First-principles data

When hexagonal Al3CuIr2Zr3 (space group P-62m) is calculated with r2SCAN, the density is 8.682 g/cc, the average nearest-neighbour interatomic distance is 2.645 Å, the a is 7.164 Å, the c-axis lattice parameter is 3.453 Å and the mean Cu-site bond distance (CN = 6) is 2.504 Å.
When hexagonal GaInHf4C2 (space group P-6m2) is calculated with r2SCAN, the density is 11.33 g/cc, the average nearest-neighbour interatomic distance is 2.457 Å, the a is 3.297 Å, the c-axis lattice parameter is 14.37 Å and the mean C-site bond distance (CN = 6) is 2.267 Å.
We ran r²SCAN+D3(BJ) on rhombohedral Sc2Sb2S3Te3 (space group R-3m) and found that its density is 5.054 g/cc, its average nearest-neighbour interatomic distance is 2.775 Å, its a is 3.964 Å, its c-axis lattice parameter is 58.83 Å and its mean Sc-site bond distance (CN = 6) is 2.672 Å.
We ran PBEsol on orthorhombic VWHfN3 (space group Imm2) and found that its density is 12.04 g/cc, its average nearest-neighbour interatomic distance is 2.084 Å, its a is 3.048 Å and its mean W-site bond distance (CN = 6) is 2.135 Å.